[r2SCAN] HgAl4As4S (R3m): density = 4.551 g/cm^3, average distance from each atom to its closest neighbor = 2.425 Å, unit-cell parameter a = 4.033 Å, c-axis lattice parameter = 49.76 Å, mean distance between the aluminum site and the 4 closest atoms = 2.448 Å
[WC] Mg3HgTeSe3 (Imm2) (remark: doubtful: it includes the strain energy of another functional's geometry): formation enthalpy = -0.88 eV per atom
[vdW-DF-cx] simple hexagonal Si, input structure: Cmcm, No. 63: mean density of states in a window of roughly ±0.4 eV centred on EF = 0.400 states/eV per atom, ΔE relative to P6/mmm = 2.36 meV atom⁻¹
[LDA] HfSeCl2 (R3m): lowest optical-branch frequency at the BZ center (negative for an imaginary mode) = 117.4 cm⁻¹